Simulation summary

| Crystal | Symmetry | Case | Functional | Remark | net spin moment [μ_B/atom] |
|---|---|---|---|---|---|
| IrNi6Au | P4/mmm | - | PBEsol | - | 0.38 |
| Cu5Co3Ni6 | Cm | - | PBEsol | - | 0.54 |
| Sc2MnNi3 | Cmmm | - | r2SCAN | - | 0.74 |
| MnIr3Pd | Imm2 | - | LDA | not the ground state | 0.18 |
| Fe2MnNi4 | Imm2 | - | PBEsol | doubtful | 0.51 |
| Ti2AuAl | I4/mmm | on the lattice of Hf2AuAl | r2SCAN+SOC | - | 0.48 |
| Zr2Fe8Co13B6 | Fm-3m | - | PBE | - | 1.00 |
| FeGa | Pm-3m | - | WC | - | 0.37 |